Q: What does r2SCAN+rVV10 give for trigonal BrClGdH (P-3m1, no. 164)?
A: The E_form is -1.91 eV per atom.

Q: What does DD-RSH-CAM give for interstitial Ag in AgAlTe2 (I-42d)?
A: The transition level ε(+/0) measured from the VBM is 2.12 eV, the donor ionization energy (+/0) is 0.37 eV, the acceptor ionization energy (0/-) is 2.19 eV and the transition level ε(0/-) measured down from the CBM is 0.30 eV.

Task: estimate the r2SCAN+rVV10 with HSE06 band edges result for Li on Ca's site in SrCaTeSe (R3m) (remark: further charges may be stable).
Answer: acceptor ionization energy (0/-) 0.31 eV and transition level ε(0/-) measured down from the CBM 2.10 eV

Q: What does r2SCAN with HSE06 band edges give for an O monovacancy in orthorhombic magnesium selenite (Pnma, no. 62) (site 8d at 0.18 0.08 0.36, in the growth that favours it most) (remark: further charges may be stable)?
A: The ΔEf(q = +2) with the Fermi energy at the VBM is -1.51 eV, the ΔEf(q = +1) with the Fermi energy at the VBM is -0.18 eV and the ΔEf(q = 0) with the Fermi energy at the VBM is 1.81 eV.

Q: What does r2SCAN meta-GGA give for the (010) surface of CaCu2GaF8 (C2/m) (ending in 2 F over CaCu2GaF4)?
A: The E_vac − EF is 5.49 eV.

Q: What does r2SCAN with HSE06 band edges give for a substitutional F impurity at the O site in pyrite-type zinc dioxide (remark: further charges may be stable)?
A: The number of unpaired electrons (q = 0) is 1 and the number of unpaired electrons (q = -1) is 0.00.

Task: estimate the r2SCAN meta-GGA result for orthorhombic Cu2Ga5Sr (011) (Immm, no. 71) (top layer a half-occupied layer of Sr, then Ga).
Answer: outward displacement of the outermost Sr atoms relative to the slab centre -0.19 Å

Task: estimate the r2SCAN meta-GGA result for a random alloy of Ta0.733Ni0.267B (Cmcm, no. 63).
Answer: ΔH_mix 153.7 meV per atom, regular-solution coefficient of the mixing energy 1.572 eV per shared site, D_calc 12.44 g/cc and relative volume deviation from Vegard's law 3.4 %

Task: estimate the r2SCAN meta-GGA result for the (001) surface of PbIn2S4 (Pnma) (ending in S over PbS).
Answer: E_surf 0.40 J m⁻²

Task: estimate the r2SCAN+rVV10 with HSE06 band edges result for interstitial Ba in Ba2ZnBi2 (Ibam) (in the growth that favours it most).
Answer: ΔEf(q = +2) with the Fermi energy at the VBM 2.34 eV, ΔEf(q = +1) with the Fermi energy at the VBM 2.81 eV and ΔEf(q = 0) with the Fermi energy at the VBM 3.34 eV

Q: What does r2SCAN+rVV10 give for orthorhombic C14H16CuN6S2 (110) (Cmc21, no. 36) (top layer H, then H (out of H2S), C, 2 H, N, HS (out of H2S) and 2 C)?
A: The E_surf is 0.15 J m⁻².

Q: What does r2SCAN meta-GGA give for the (10-11) surface of DyZn5 (P6/mmm) (ending in half a plane of Zn over Zn and DyZn2)?
A: The E_vac − EF is 4.31 eV.

Q: What does HSE06 hybrid DFT give for tetragonal Bi2Cu2O2SeTe (102) (P4mm, no. 99) (top layer O, then Cu and Te, from the bulk band edges)?
A: The IP is 4.63 eV.

Q: What does r2SCAN+rVV10 give for TeO2 (Pbca)?
A: The calculated 1L band gap is 3.06 eV and the calculated single-layer band gap including spin-orbit interaction is 2.98 eV.

Task: estimate the r2SCAN+rVV10 result for rhombohedral silicon monophosphide (0001) (R-3m, no. 166) (top layer P, then Si).
Answer: E_surf 0.15 J m⁻²

Q: What does r2SCAN with HSE06 band edges give for Mg on Zn's site in MgZn7Se8 (F-43m) (site 4b at 0.5 0.5 0.5, in the growth that favours it most)?
A: The ΔEf(q = 0) with the Fermi energy at the VBM is 0.04 eV.

Task: estimate the r2SCAN with HSE06 band edges result for a substitutional As impurity at the Se site in monoclinic Cu2Se3Ti (C2/m, no. 12) (site 4i at 0.24 0 0.21, in the growth that favours it most).
Answer: ΔEf(q = 0) with the Fermi energy at the VBM 0.81 eV and ΔEf(q = -1) with the Fermi energy at the VBM 0.86 eV

Q: What does HSE06 hybrid DFT give for the C-H pair (C(B)–H(i)) in cubic boron nitride (F-43m, no. 216)?
A: The total spin moment for q = +2 is 0 μ_B, the total spin moment for q = +1 is 1 μ_B, the total spin moment for q = 0 is 0 μ_B and the total spin moment for q = -2 is 0 μ_B.

Q: What does r2SCAN+rVV10 give for trigonal Ge2S5Sb2 (P-3m1, no. 164)?
A: The mean atomic volume is 22.8 A^3/atom.

Q: What does HSE06 hybrid DFT give for tetragonal Ca2N2Zn (110) (I4/mmm, no. 139) (top layer Ca2N2Zn, then Ca2N2Zn, from the bulk band edges)?
A: The IP is 3.97 eV.

Task: estimate the r2SCAN meta-GGA result for monoclinic CaCu (100) (P21/m, no. 11) (top layer CaCu, then CaCu and, on the other side, top layer Ca, then Cu and Ca).
Answer: surface energy averaged over both terminations 0.64 J m⁻² and average tensile surface stress (τ11 + τ22)/2 0.5 N/m

Task: estimate the HSE06 hybrid DFT result for monoclinic AuBaSbTe3 (11-1) (P21/m, no. 11) (top layer Te, then Ba, from the bulk band edges).
Answer: E_vac − E_CBM 3.39 eV

Task: estimate the HSE06 hybrid DFT result for monoclinic Al4O15Sr6Y2 (100) (C2, no. 5) (top layer O, then SrYO and Al, from the bulk band edges).
Answer: E_vac − E_CBM -0.35 eV

Task: estimate the HSE06 hybrid DFT result for monoclinic Br6Pb2Pd (100) (P21/c, no. 14) (top layer Br, then Pb, from the bulk band edges).
Answer: IP 7.28 eV